Computed values

With PBE, we obtain for an atomically thin sheet of ordered WSe$_{1.5}$Te$_{0.5}$ (uniaxial strain of +2.25% in the sheet plane, transverse to the shortest primitive vector, no Poisson relaxation) a ⟨d$_{NN}$⟩ of 2.587 Å, a separation of the outermost nuclei along the surface normal of 3.542 Å, a smallest first-neighbour distance of tungsten of 2.554 Å and a d$_{max}$ from W to its first coordination shell of 2.748 Å. Calculations on Sr$_{2}$TiNbO$_{6}$ (P4/mmm) ((110) biaxial strain, ε$_{∥}$ = -2.4%, ε$_{⊥}$ = 0) with PBEsol yield a ⟨d$_{NN}$⟩ of 2.087 Å, a smallest first-neighbour distance of titanium of 1.912 Å and a d$_{max}$ from Ti to its first coordination shell of 1.958 Å. Calculations on InGa$_{2}$P$_{3}$ (Imm2) ((001) biaxial strain, ε$_{∥}$ = +2%, ε$_{⊥}$ = 0) with PBEsol yield a ⟨d$_{NN}$⟩ of 2.412 Å, a smallest first-neighbour distance of gallium of 2.386 Å and a d$_{max}$ from Ga to its first coordination shell of 2.409 Å. With PBE, we obtain for TaNbN2 (P-62m) (+4.5% shear strain between [1-100] and [0001]) a ⟨d$_{NN}$⟩ of 2.194 Å, a smallest first-neighbour distance of nitrogen of 2.194 Å and a d$_{max}$ from N to its first coordination shell of 2.284 Å. With r2SCAN, we obtain for In$_{3}$P$_{2}$Sb (Imm2) (cell parameters taken from In$_{3}$As$_{2}$Sb) a ⟨d$_{NN}$⟩ of 2.657 Å and a mean bond length between the P site and its 4 nearest neighbours of 2.641 Å. With PBE, we obtain for Hf3TiO8 (Pmm2) (on the lattice of Hf3SnO8) a ⟨d$_{NN}$⟩ of 2.004 Å and a mean bond length between the Ti site and its 4 nearest neighbours of 1.952 Å. Calculations on a sheet of Ti2GeO2 with PBEsol yield a ⟨d$_{NN}$⟩ of 1.973 Å, a separation of the outermost nuclei along the surface normal of 6.242 Å, a cell parameter a of 3.077 Å and a mean bond length between the Ti site and its 2 nearest neighbours of 1.796 Å. Calculations on Cs$_{2}$AuGaCl$_{6}$ (Fm$\bar{3}$m) (cell parameters taken from Cs$_{2}$AgGaCl$_{6}$) with PBEsol yield a ⟨d$_{NN}$⟩ of 2.676 Å and a mean bond length between the Au site and its 6 nearest neighbours of 2.653 Å. With PBE+D3(BJ), we obtain for CuSO$_{3}$ (P2$_{1}$/m) (cell parameters taken from AgSO$_{3}$) a ⟨d$_{NN}$⟩ of 1.635 Å and a mean distance between the Cu site and its first-shell neighbors of 1.937 Å. Calculations on TaNb$_{2}$CO$_{2}$ (Cm) (cell parameters taken from TaNb$_{2}$CN$_{2}$) with PBE yield a ⟨d$_{NN}$⟩ of 2.211 Å and a mean bond length between the O site and its 6 nearest neighbours of 2.261 Å. With PBE, we obtain for Ni4Si3Ge (Pm) (+3% uniaxial strain along [100], other dimensions held) a ⟨d$_{NN}$⟩ of 2.325 Å, a smallest first-neighbour distance of silicon of 2.302 Å and a d$_{max}$ from Si to its first coordination shell of 2.790 Å. With PBEsol, we obtain for InBSb$_{2}$ (P3m1) ((11$\bar{2}$0) biaxial strain, ε$_{∥}$ = +1.6%, ε$_{⊥}$ = 0) a ⟨d$_{NN}$⟩ of 2.450 Å, a smallest first-neighbour distance of indium of 2.747 Å and a d$_{max}$ from In to its first coordination shell of 2.849 Å. With PBEsol, we obtain for ordered HgS$_{0.5}$Te$_{0.5}$ (P$\bar{4}$m2) (cell parameters taken from Cd$_{2}$STe) a ⟨d$_{NN}$⟩ of 2.615 Å and a mean bond length between the Hg site and its 4 nearest neighbours of 2.663 Å. With PBE, we obtain for K$_{2}$CdSiSe$_{4}$ (I$\bar{4}$) (uniaxially strained by +1.5% along [110], zero transverse strain) a ⟨d$_{NN}$⟩ of 2.633 Å, a smallest first-neighbour distance of selenium of 2.308 Å and a d$_{max}$ from Se to its first coordination shell of 2.309 Å. Calculations on CoAgO$_{4}$ (Amm2) (cell parameters taken from CoCuO$_{4}$) with rev-vdW-DF2 yield a ⟨d$_{NN}$⟩ of 1.919 Å and a mean bond length between the Ag site and its 6 nearest neighbours of 2.086 Å. Calculations on Fe (I4/mmm) (+2.4% uniaxial strain along [001], other dimensions held) with PBE yield a ⟨d$_{NN}$⟩ of 2.421 Å, a smallest first-neighbour distance of iron of 2.421 Å and a d$_{max}$ from Fe to its first coordination shell of 2.547 Å. Calculations on ordered In$_{0.5}$Al$_{0.5}$Sb (P$\bar{4}$m2) ((001) biaxial strain, ε$_{∥}$ = -2.25%, ε$_{⊥}$ = 0) with PBEsol yield a ⟨d$_{NN}$⟩ of 2.666 Å, a smallest first-neighbour distance of aluminum of 2.636 Å and a d$_{max}$ from Al to its first coordination shell of 2.636 Å. With PBEsol, we obtain for CoGe$_{2}$ (Cmce) (uniaxially strained by +1% along [010], zero transverse strain) a ⟨d$_{NN}$⟩ of 2.450 Å, a smallest first-neighbour distance of cobalt of 2.445 Å and a d$_{max}$ from Co to its first coordination shell of 2.514 Å. Calculations on Ba$_{4}$BiSb (I4mm) ((001) biaxial strain, ε$_{∥}$ = -3%, ε$_{⊥}$ = 0) with r2SCAN yield a ⟨d$_{NN}$⟩ of 3.566 Å, a smallest first-neighbour distance of antimony of 3.537 Å and a d$_{max}$ from Sb to its first coordination shell of 3.723 Å. Calculations on anatase TiO2 (I41/amd) (-3% biaxial strain in the (100) plane, other dimensions held) with PBEsol yield a ⟨d$_{NN}$⟩ of 1.886 Å, a smallest first-neighbour distance of titanium of 1.872 Å and a d$_{max}$ from Ti to its first coordination shell of 1.984 Å. Calculations on an atomically thin sheet of ordered Cd$_{0.5}$Zn$_{0.5}$F$_{2}$ with PBE yield a ⟨d$_{NN}$⟩ of 2.110 Å, a separation of the outermost nuclei along the surface normal of 2.020 Å, a cell parameter a of 3.339 Å, a lattice parameter b of 5.828 Å and a mean bond length between the F site and its 3 nearest neighbours of 2.179 Å. Calculations on TiRu$_{2}$Al (P4/mmm) (uniaxially strained by +3% along [001], zero transverse strain) with PBEsol yield a ⟨d$_{NN}$⟩ of 2.633 Å, a smallest first-neighbour distance of titanium of 2.638 Å and a d$_{max}$ from Ti to its first coordination shell of 2.638 Å. Calculations on BaHgF$_{4}$ (R$\bar{3}$m) (cell parameters taken from BaCdF$_{4}$) with PBEsol yield a ⟨d$_{NN}$⟩ of 2.417 Å and a mean bond length between the Hg site and its 8 nearest neighbours of 2.438 Å. With PBEsol, we obtain for ScInYGaN$_{4}$ (P2/m) (uniaxially strained by +1.6% along [100], zero transverse strain) a ⟨d$_{NN}$⟩ of 2.216 Å, a smallest first-neighbour distance of indium of 2.243 Å and a d$_{max}$ from In to its first coordination shell of 2.447 Å.